Computed values

When the reaction Ru(EtCp)2 → C14H17Ru* + H* (by C-H scission, on the surface's metal atoms; Ru(EtCp)2 = bis(ethylcyclopentadienyl)ruthenium) at a full inhibitor layer of phenylphosphonic acid (bound by PhPO3H2 → PC6H6O3* + ½ H2; 4.5 per nm²) on clean TiN(100) (lateral cell area 1.78 nm², under 10 Pa of gas) is calculated with transition-state theory on optB88-vdW//r2SCAN+rVV10 (remark: not checked against measurements; from a constrained structure, not a true saddle; with estimated vibrations), the log10 of the reaction probability per collision (250 °C) is -31.1.
We ran transition-state theory on r2SCAN+rVV10 on the reaction [C4H9S]* + MoCl5 → Cl* + [C4H9S]MoCl4 at a full inhibitor layer of butanethiol (bound by BuSH → C4H9S* + ½ H2; 6.1 per nm²) on bare W(110) surface (lateral cell area 1.48 nm², under 10 Pa of gas) (remark: not checked against measurements; each molecule is taken to wait as the bound ion; from a constrained structure, not a true saddle; the top may be a constrained point on the way into the layer; with estimated vibrations) and found that its log10 of the reaction probability per collision (400 °C) is -14.2.